Computed values

## cyclo[C(CHCH2)CHCHCHCHCH](ads) on Ru(10-11)
detailed balance with unit sticking on rev-vdW-DF2 results
remark: this method missed its lab check on binding energies
log10 of the desorption rate constant in s⁻¹ at 200 °C: -23.5
log10 of the desorption rate constant in s⁻¹ at 300 °C: -16.0
log10 of the desorption rate constant in s⁻¹ at 400 °C: -10.7

## CH3NCH2 adsorbed on Mo(321)
detailed balance with unit sticking on RPBE//rev-vdW-DF2 results
remark: the same calculation in rev-vdW-DF2 missed its lab check on binding energies
log10 of the desorption rate constant in s⁻¹ at 200 °C: -0.3
log10 of the desorption rate constant in s⁻¹ at 300 °C: 2.8
log10 of the desorption rate constant in s⁻¹ at 400 °C: 4.9

## C2H2 adsorbed on Mo/Si-terminated tetragonal MoSi2(110)
detailed balance with unit sticking on RPBE//rev-vdW-DF2 results
remark: the same calculation in rev-vdW-DF2 missed its lab check on binding energies
log10 of the desorption rate constant in s⁻¹ at 200 °C: -7.5
log10 of the desorption rate constant in s⁻¹ at 300 °C: -3.2
log10 of the desorption rate constant in s⁻¹ at 400 °C: -0.1

## SiCl3N(CH3)2* on TiSi2(131) (C54 phase, Si/Ti termination, cell with a < b < c)
detailed balance with unit sticking on optB88-vdW//rev-vdW-DF2 results
remark: the same calculation in rev-vdW-DF2 missed its lab check on binding energies
log10 of the desorption rate constant in s⁻¹ at 200 °C: 5.3
log10 of the desorption rate constant in s⁻¹ at 300 °C: 7.5
log10 of the desorption rate constant in s⁻¹ at 400 °C: 9.1

## cyclo[CH2CH2CH2CH2CH2CH2CHCH](ads) on Ir(111)
detailed balance with unit sticking on optB88-vdW//rev-vdW-DF2 results
remark: the same calculation in rev-vdW-DF2 missed its lab check on binding energies
log10 of the desorption rate constant in s⁻¹ at 200 °C: 0.7
log10 of the desorption rate constant in s⁻¹ at 300 °C: 3.7
log10 of the desorption rate constant in s⁻¹ at 400 °C: 5.8

## CH3CCH_ads on tungsten (110)
detailed balance with unit sticking on r2SCAN+rVV10//rev-vdW-DF2 results
remark: the same calculation in rev-vdW-DF2 missed its lab check on binding energies
log10 of the desorption rate constant in s⁻¹ at 200 °C: -34.0
log10 of the desorption rate constant in s⁻¹ at 300 °C: -25.0
log10 of the desorption rate constant in s⁻¹ at 400 °C: -18.7

## CH3CHO_ads on rhodium (111)
detailed balance with unit sticking on rev-vdW-DF2 results
remark: this method missed its lab check on binding energies; some starts fell apart, so it may be short-lived
log10 of the desorption rate constant in s⁻¹ at 200 °C: 7.9
log10 of the desorption rate constant in s⁻¹ at 300 °C: 9.6
log10 of the desorption rate constant in s⁻¹ at 400 °C: 10.7

## Al(CH3)2Cp adsorbed on Al/Rh-terminated RhAl(110)
detailed balance with unit sticking on rev-vdW-DF2 results
remark: this method missed its lab check on binding energies
log10 of the desorption rate constant in s⁻¹ at 200 °C: -5.0
log10 of the desorption rate constant in s⁻¹ at 300 °C: -0.5
log10 of the desorption rate constant in s⁻¹ at 400 °C: 2.5